Calculated properties

Compound; Symmetry; Case; Theory; Remark; Energy of substitution [eV]
Ba2In2Bi2P; C2/m; Si substituting for Bi, 1 in 8; HSE06; doubtful; 1.25
orthorhombic Ag₃PS₄ (silver orthothiophosphate); Pmn2₁; Si incorporated on the S sublattice (site 2 of 3), site fraction 1/16; PBEsol; -; 1.79
CdO; P3m1; Al substituting for Cd (site 2 of 6), 1 in 24; HSE06; doubtful: it includes the strain energy of another functional's geometry; -4.73
rhombohedral AgIn₃Sn₂S₈; R3m; Pb incorporated on the Sn sublattice (6-fold site), site fraction 1/4; HSE06; doubtful: it includes the strain energy of another functional's geometry; -0.37
monoclinic Ga₇AlP₃As₅; Cm; S incorporated on the P sublattice (site 3 of 3), site fraction 1/6; r2SCAN+SOC; doubtful: it includes the strain energy of another functional's geometry; 0.58
wolframite-type indium orthotantalate; -; Nb incorporated on the Ta sublattice, site fraction 1/4; HSE06; doubtful; 0.71
Na10SrSn12; I-43m; K substituting for Na (4-fold site), 1 in 20; r²SCAN; -; -0.07
LiNbO3-type zinc metatitanate; -; Ir incorporated on the Ti sublattice, site fraction 1/8; r2SCAN+rVV10; -; 8.24
MgCd3Hg4Te8; Pm; Bi substituting for Hg (site 1 of 4), 1 in 8; r2SCAN+rVV10; doubtful: it includes the strain energy of another functional's geometry; 1.29
Bi2Si3O9; P63/m; Sr substituting for Bi, 1 in 4; AM05; doubtful: it includes the strain energy of another functional's geometry; -2.20
orthorhombic Al₃P₂As; Cmc2₁; Pb incorporated on the Al sublattice (site 2 of 3), site fraction 1/36; PBEsol+D3(BJ); doubtful: it includes the strain energy of another functional's geometry; 2.33
CsCu4S3; P4/mmm; Ni substituting for Cu, 1 in 16; HSE06; -; -0.74
tetragonal SrPtGa₃; I4mm; Ag incorporated on the Pt sublattice, site fraction 1/5; HSE06; -; 1.79
tetragonal HfZr₃Pd₂; P4mm; Zn incorporated on the Pd sublattice (next to 8 Zr), site fraction 1/8; PET-OMAD-S (machine-learned potential); -; 0.91
orthorhombic Sc₂Zn₃In₃; Pmmm; Nb incorporated on the Sc sublattice, site fraction 1/8; HSE06; -; 0.96
orthorhombic Y₂Pd₃AgAl₄; C222; Au incorporated on the Pd sublattice (4-fold site), site fraction 1/9; PBEsol; -; 0.27
A15 Mo3Ge; Pm-3n; Ti substituting for Mo, 1 in 24; PBEsol; -; -1.16
rhombohedral NaBS₂ (sodium metathioborate); R3̄c; As incorporated on the S sublattice (2-fold site), site fraction 1/24; HSE06; -; 2.67
monoclinic RbFeSe₂; C2/c; Cl incorporated on the Se sublattice, site fraction 1/16; r²SCAN; -; -0.56
CdPSe₂S; -; Sb incorporated on the Se sublattice in a sheet, site fraction 1/12; r2SCAN+rVV10+SOC; doubtful: it includes the strain energy of another functional's geometry; 1.78
trigonal Pd₂Si (dipalladium silicide); P31m; Al incorporated on the Pd sublattice (4-fold site), site fraction 1/18; rev-vdW-DF2; doubtful: it includes the strain energy of another functional's geometry; 1.13
trigonal CdSb₂; P3̄m1; Pb incorporated on the Sb sublattice, site fraction 1/18; r2SCAN+rVV10; doubtful: it includes the strain energy of another functional's geometry; -0.07
orthorhombic InAl₂BP₄; Amm2; Ge incorporated on the B sublattice, site fraction 1/4; HSE06; doubtful: it includes the strain energy of another functional's geometry; -0.70
BiIO4; Pca21; H substituting for O (site 2 of 4), 1 in 16; LDA; doubtful: it includes the strain energy of another functional's geometry; 3.24
rhombohedral Pd₃Ge₄; R3̄m; Zn incorporated on the Pd sublattice (next to 7 Ge and 1 Pd), site fraction 1/12; r2SCAN+rVV10; -; 1.16
tetragonal MgPd₇As₂Te₂; I4/mmm; Ge incorporated on the As sublattice, site fraction 1/4; PBEsol; -; 0.24
HgZn7SeTe7; Pm; I substituting for Te (site 3 of 7), 1 in 14; PBEsol; -; 0.74
monoclinic Sc₅ZrRh₆; C2/m; Pd incorporated on the Rh sublattice (next to 6 Sc and 2 Zr), site fraction 1/18; BEEF-vdW; doubtful: it includes the strain energy of another functional's geometry; 0.43
Cr2Ti3CN4; R3m; Sn substituting for Ti (site 3 of 3), 1 in 12; r²SCAN; -; 6.44
Hf4Zr3C2N5; Cm; S substituting for C (next to 3 Hf and 3 Zr), 1 in 6; r2SCAN+D3(BJ); -; 0.00
triclinic Pt₅Se₆Te₄; P1̄; As incorporated on the Se sublattice (site 2 of 3), site fraction 1/12; rev-vdW-DF2; doubtful: it includes the strain energy of another functional's geometry; 0.13
monoclinic Ba₄As₂ClI; P2/m; Se incorporated on the Cl sublattice, site fraction 1/4; HSE06; -; 1.40